With r2SCAN meta-GGA, we obtain for Ga₂Rh₉La₃Ge₄ (P-62m) a formation energy of -0.90 eV per atom.

With evGW0, we obtain for NaHSO4 (Cc) a computed band gap of 10.39 eV.

With r2SCAN meta-GGA, we obtain for Mn6IrGe (Fm-3m) a formation energy of -0.21 eV per atom.

With r2SCAN meta-GGA, we obtain for PbAgPt (Cmcm) a formation energy of -0.11 eV per atom.

With HSE06 hybrid DFT, we obtain for Sn₂Ag₂Te₃ (P-3m1) a computed band gap of 0.72 eV.

With r2SCAN meta-GGA, we obtain for ZrYNaS₄ (Imma) a density of 3.14 g/cm³, an energy above competing phases of 35 meV/atom and a cohesive energy of 5.20 eV/atom.

With r²SCAN+U, we obtain for rutile-type vanadium(II) fluoride a splitting of the conduction edge between the spins of 0.00 eV.

Calculations on Be₂LiKH₆ (I4/mmm) with r2SCAN meta-GGA yield a density of 1.05 g/cm³, an energy above competing phases of 26 meV/atom and a cohesive energy of 2.66 eV/atom.